Calculated properties

crystal & space group & case & functional & remark & result \\
\hline
Sr-Hf co-doped wurtzite GaN with 8.33% Sr and 8.33% Hf on the cation sites & - & no applied stress, one SQS realization with cell contents Ga$_{40}$Sr$_{4}$Hf$_{4}$N$_{48}$ & LDA & not checked against measurements & lattice constant a 3.250 Å; lattice constant c 5.214 Å \\
amorphous Ga-Zn oxide (Ga:Zn = 5:1) & - & O atom (bonded to 3 Ga; 2.99 Å from the defect) at an O vacancy holding two H (charge +2; as one H on metal and a hydroxyl; the missing O was bonded to 3 Ga; nearest metals Ga at 1.8 Å, Ga at 1.8 Å, Ga at 2.5 Å, Ga at 3.3 Å and Ga at 3.4 Å) & HSE06 on r2SCAN geometries & such values missed their lab check; a learned potential made the glass & quadrupole coupling C_Q of ¹⁷O 6.37 MHz \\
the reactant complex of the gas-phase oxidative addition RuCl4 + N2H4 → Ru(NH2)2Cl4 & - & singlet & ωB97M-V//ωB97X-D3(BJ) & not checked against measurements; a ground state's spin is unsure; spin-contaminated & enthalpy at 298 K relative to the separated reactants -125.7 kJ/mol \\
surface reaction NH$_{3}$(ads) + F(ads) → NH$_{2}$(ads) + HF(ads) on Si-terminated HfSi(210) (lattice parameters b < c < a) & - & - & harmonic transition-state theory on rev-vdW-DF2 & this method missed its lab check on barriers & log10 of the forward rate constant in s⁻¹ (200 °C, per site at unit coverages) -7.1; log10 of the forward rate constant in s⁻¹ (300 °C, per site at unit coverages) -3.8; log10 of the forward rate constant in s⁻¹ (400 °C, per site at unit coverages) -1.5; log10 of the backward rate constant in s⁻¹ (300 °C, per site at unit coverages) 10.3 \\
cubic Y$_{2}$O$_{3}$ & Ia$\bar{3}$, #206 & interstitial H paired with interstitial H, charge 0, C1 symmetry, local vibrational mode: the 2nd highest of 6 & r²SCAN & the structure may be metastable in r2SCAN & share of the mode's kinetic energy (on the defect's H nearest to Y) 0.98; angle of the motion from a ⟨111⟩ direction (for the defect's H nearest to Y) 14 degrees \\
h-BN & P63/mmc & O on N's site next to Si on B's site, at the measured lattice, charge +1, spin 1/2, about Cs symmetry & HSE06 & - & net spin on all the B atoms 0.08 electrons; net spin on all the N atoms 0.27 electrons; net spin on all the O atoms 0.07 electrons; net spin on all the Si atoms 0.58 electrons \\
homogeneous gas-phase protolytic reaction between SiH$_{3}$CH$_{3}$ and H$_{2}$ producing SiH$_{4}$ and CH$_{4}$ & - & - & r2SCAN-D4//ωB97X-D3(BJ) & the same calculation in ωB97M-V missed its lab check on activation energies & activation enthalpy at 298 K (from separated reactants, singlet path) 286.8 kJ/mol \\
bare TiN(100) surface & - & band of the symmetric C-H stretch of CH3 bonded to Si (3 modes per cell) at the reacting site after the step SiMe3Cl → SiMe3* + Cl*, cell area 1.2 nm² & r2SCAN+rVV10 & not checked against measurements; the product may have lower forms & infrared intensity (per cell, field normal to the surface) 0.1 km/mol \\
surface reaction cyclo[CH$_{2}$CH$_{2}$CH$_{2}$CHCH$_{2}$CH$_{2}$CHCH](ads) → cod(ads) + H(ads) on Ir(100) & - & cod: 1,5-cyclooctadiene & optB88-vdW//rev-vdW-DF2 & not checked against measurements & reaction energy (each species adsorbed separately) -0.48 eV \\
tetragonal rutile SnO$_{2}$ & - & Ar diffusing interstitially, path: the lowest for long-range travel along one line, charge 0 & r²SCAN & not checked against measurements & migration barrier 0.25 eV; migration volume (positive if pressure raises the barrier) 1.2 Å³; slope of the migration barrier with tensile biaxial strain in the (001) plane -26 meV/%; slope of the migration barrier with tensile strain under uniaxial stress along [100] (minimum over orientations) -9 meV/%; slope of the migration barrier with tensile strain under uniaxial stress along [100] (maximum over orientations) -1 meV/% \\
bare Au(111) & - & ordered monolayer of the amine C6H7N (R-NH2 → RNH2*, R = phenyl), 3.43 molecules per nm², 1 per cell & r2SCAN+rVV10 on rev-vdW-DF2 geometries & not checked against measurements; without the herringbone reconstruction & reaction energy per molecule (from the uncoated surface and the gas, negative if favourable) -0.96 eV; work function of the uncoated surface 5.28 eV \\
Si$_{0.5}$Ge$_{0.5}$(100) with Si–OH and Ge–H on every dimer, alternating sides along the dimer row & - & F atom (in F5W; bonded to W; accepting an H bond from O; one of 5 alike) of the adsorbed product of the step O-H* + WF6 → O-WF5* + HF, θ = 0.82 nm⁻² & HSE06 ΔSCF on r2SCAN+rVV10 geometries & its lab check passed, but had no case like this; one random arrangement of the alloy; the product may have lower forms; less sure, as electrons probably drifted into a level that the hole pulls down & core-level F 1s binding energy (from the vacuum level of the adsorbate-free surface, calibrated to one measured line) 689.97 eV \\
MeOH adsorbed on AlN(10-10), with one NH2 on each top Al and one H on each top N & - & molecular adsorbate, areal density 1.08 nm⁻² & ωB97M-V//r2SCAN+rVV10 & not checked against measurements & adsorption energy (negative if bound) -0.53 eV \\
amorphous Al2O3 with 7.2 OH per nm² & - & C atom (in a molecule with no bond to the surface; bonded to 3 H and Pt; one of 3 alike) of intact adsorbed Pt(MeCp)Me3, coverage 0.90 per nm² & HSE06 ΔSCF on r2SCAN+rVV10 geometries & not checked against measurements; one small patch, and a learned potential made the glass; the surface is metastable, as it has a lower form & core-level C 1s binding-energy shift (relative to C bonded to 3 H and Pt in gaseous Pt(MeCp)Me3) -0.54 eV \\
interstitial H near the monoclinic ZrO$_{2}$(001)/amorphous SiO$_{2}$ interface & - & distance to interface 1 = 0.1 Å, in a-SiO$_{2}$, CN(O) = 1 at q = +1, CN(Si) = 1 and CN(Zr) = 1 at q = -1 & HSE06 & one site in one model & net spin moment (charge state +1) 0.00 μB; length of the H atom's shortest bond, to O (charge state +1) 0.961 Å; intrinsic atomic orbital (IAO) charge of the H atom (charge state +1) 0.40 e \\
V2N & P-31m & Sn migration by the interstitial mechanism & r²SCAN & not checked against measurements & migration barrier (within the (001) plane) 2.43 eV; upper bound on the migration barrier (in all three dimensions) 3.38 eV; solution energy at the highest saddle (against bulk Sn) 9.74 eV \\
amorphous mixed oxide of indium, gallium and zinc in the atomic proportions 3:1:2 & - & Ga atom (bonded to 4 O; 2.62 Å from the defect) at an O vacancy with one H 2.1 Å away (charge -1; as H on metal; the missing O was bonded to 3 In; the metals nearest to the vacant site are In at 1.8 Å, In at 2.1 Å, In at 2.5 Å, In at 3.7 Å and In at 3.7 Å) & r²SCAN & not checked against measurements; a learned potential made the glass; the structure isn't a minimum in HSE06; it may ionize in a larger cell; metals trap two of the electrons, and in HSE06 such forms are almost never as stable as charge +1; without the cell's charged background, about 0.2 eV higher per unit of positive charge; with the core hole its sign may differ & initial-state Ga 1s binding-energy shift (relative to its element's mean in the defect-free film) -0.23 eV; initial-state Ga 1s binding-energy shift (relative to the same atom without the defect) 0.01 eV \\
GaN(0001), with three F for every four top Ga atoms & - & ligand transfer F* + TiCl4 → Cl* + TiFCl3, which hands Cl to a top Ga atom (originally bonded to 3 N and 3 F), 1.40 nm² cell & rev-vdW-DF2//r2SCAN+rVV10 & not checked against measurements; the polar slab has an unscreened field & reaction energy (from the separated reactants to the separated products, in the surface's lowest form found) -0.67 eV \\
clean monoclinic HfO$_{2}$($\bar{1}$11) & - & reaction WCl5 → WCl4* + Cl* (dissociative adsorption), 1.31 nm² surface cell & transition-state theory on ωB97M-V//r2SCAN+rVV10 & r2SCAN+rVV10 missed its lab check on barriers & log10 of the rate constant of crossing the barrier in s⁻¹ (from the adsorbed state, 100 °C) 6.4; log10 of the rate constant of crossing the barrier in s⁻¹ (from the adsorbed state, 200 °C) 7.7; log10 of the rate constant of crossing the barrier in s⁻¹ (from the adsorbed state, 300 °C) 8.6; log10 of the rate constant of crossing the barrier in s⁻¹ (from the adsorbed state, 400 °C) 9.2 \\
non-polar orthorhombic (Pbcn) HfO2 with Sc on 6.25% of the cation sites and Mo on 3.12% of the cation sites & - & stress-free, one quasi-random Hf29Sc2MoO64 cell & r²SCAN & not checked against measurements & computed band gap (counting any defect levels) 2.6 eV \\
Si4O5N2 on Si(001) & - & Si atom (bonded to 1 H at 1.47 Å, 2 O at 1.65 to 1.67 Å and 1 N at 1.78 Å; bonded to the added H; 2.5 Å into the amorphous Si4O5N2 from the interface) at an O vacancy with added H (charge -1; 2.1 Å into the amorphous Si4O5N2 from the interface) in a stack & PBEsol ΔSCF on HSE06 geometries & atoms' shifts narrowly missed their lab check; one small model of the interface; the frozen core made Si's shifts 12% too large in test molecules & core-level Si 2p binding-energy shift (relative to the same atom without the defect) -0.83 eV; initial-state part of the Si 2p shift (relative to the same atom without the defect) -0.72 eV; final-state (screening) part of the Si 2p shift (relative to the same atom without the defect) -0.11 eV \\
bond scission in HCOOH* to give HCO* and OH* on Mo(321) with a pre-existing (CH$_{3}$)$_{3}$CN adlayer of density 3.0 nm⁻² & - & surface cell area 1.67 nm² & RPBE//rev-vdW-DF2 & the layer has a lower arrangement that the search missed; counts from the reactant's rearranged layer; the top may be too high, as its layer is in a higher form than the reactant's; the search may have missed a lower arrangement of the layer & reverse activation barrier from the separately adsorbed products 2.44 eV \\
cubic Sc$_{2}$O$_{3}$ & - & O vacancy paired with N substituting for O, charge -1, C1 symmetry, local vibrational mode: the only one & RPBE at r2SCAN's lattice & its lab check passed, but had no case like this; may lie within the host's longitudinal optical band & harmonic wavenumber 712 cm-1 \\
hydroxylated monoclinic ZrO$_{2}$($\bar{1}$11), with 4.5 bridging OH per nm² & - & reaction O-H* + Sn(NMe2)4 → O-Sn(NMe2)3* + HNMe2 (first ligand exchange), 1.33 nm² supercell & r2SCAN+rVV10 & - & highest occupied level of the slab (before the step, relative to vacuum) -6.53 eV; lowest unoccupied level of the slab (before the step, relative to vacuum) -2.10 eV; change in the cell's outward dipole (at the transition state, from the surface before the step) 0.38 e Å \\